Formula, Case, Method, Remark, ⁶⁷Zn quadrupolar coupling constant CQ [MHz], Electric field gradient asymmetry parameter, Voronoi atomic spin population ρ [electrons], Integrated s spin density inside the atomic PAW sphere [electrons], Local p-channel spin population (PAW-sphere projection) [electrons], d-projected spin magnetization within the atom's PAW sphere [electrons]
wurtzite zinc(II) oxide, "Tc substituting for Zn, charge +2, spin 1/2, about Cs symmetry, nucleus: Zn with 4 O at 1.91 to 2.19 Å, 3.02 Å from the atom with the most spin", hybrid DFT (HSE06), the ground state is unsure, 40.4, 0.12, 0.008, 0.004, 0.001, 0.002